DFT results

Task: estimate the r2SCAN result for Cr₂MoVGe (Amm2).
Answer: largest site-resolved magnetic moment 2.14 μ_B, magnetization 0.00 T, abs(P(EF)) 0.0 % and lowest energy among non-FM spin configurations, referenced to FM -65 meV per magnetic atom

Q: What does PBE give for TiNa₂As₂ (Ibam)?
A: The calculated smallest valence-to-conduction band separation at the same k-point is 0.31 eV.

Q: What does r²SCAN+rVV10 give for Rb₂Se₂ (P6̄2m)?
A: The formation enthalpy is -1.10 eV atom⁻¹.

Q: What does PBE give for Ti₄La₃O₁₂ (Im3̄)?
A: The formation enthalpy is -3.25 eV atom⁻¹.